Computed values

a-In-Zn-O (cation ratio In:Zn = 1:1), O atom (bonded to 1 In and 3 Zn; to 1 In and 4 Zn without the defect; 3.95 Å from the defect) at interstitial H (charge +1; as a hydroxyl; nearest metals Zn at 2.4 Å, In at 2.5 Å, Zn at 2.6 Å, In at 2.7 Å and Zn at 2.7 Å); LAK on r2SCAN geometries (remark: such values missed their lab check; a learned potential made the glass; includes a lasting rearrangement of the glass); ¹⁷O quadrupole coupling constant (C_Q): 1.32 MHz
amorphous In-Ga-Zn oxide (In:Ga:Zn = 2:1:1), O atom (bonded to 1 In, 1 Ga and 1 Zn; 3.26 Å from the defect) at interstitial H (charge +1; as a hydroxyl; nearest metals Ga at 2.5 Å, In at 2.7 Å, In at 3.0 Å, In at 3.3 Å and Zn at 3.5 Å); r2SCAN meta-GGA (remark: such values missed their lab check; a learned potential made the glass); ¹⁷O quadrupole coupling constant (C_Q): 4.76 MHz; η (EFG): 0.52
electron-impact cracking of AlHCl₂ gas to AlHCl⁺ + Cl + 2e⁻; B2GP-PLYP-D3(BJ)//ωB97X-D3(BJ) (remark: not checked against measurements); minimum energy thermochemically required for the reaction at 0 K: 12.40 eV
amorphous SiOₓ with x = 1.5 (modelled as Si44O66), reaction Si-Si + HF → Si-F + H-Si of one molecule with one Si-Si bond, at one 2.37 Å bond picked for a low product, with the attacked Si bonded to 3 O and 1 Si, and the leaving Si to 2 O and 2 Si at angles of 99°, 109° and 117° to the bond; rev-vdW-DF2 on r2SCAN+rVV10 geometries (remark: the same calculation in r2SCAN+rVV10 missed its lab check on reaction energies; the glass is a bond-switching model); overall reaction energy from the free gas molecule and guest-free glass to the product (negative if downhill): -1.65 eV